Simulation summary

## ScMnGe in I4/mmm, no. 139, Y_Sc, 1 of 10 replaced
DFT-PBEsol results
density of states within about 0.4 eV of the Fermi level: 0.895 states/eV per atom
spin polarisation near the Fermi level: -22.24 %
net spin moment of the cell: 15.71 μB
largest spin moment on one atom: 1.929 μB

## PtIn2 (3 1 1) surface in Fm-3m, no. 225, 5.8 Å slab
DFT-PBEsol results
density of states within about 0.2 eV of the Fermi level: 0.639 states/eV per atom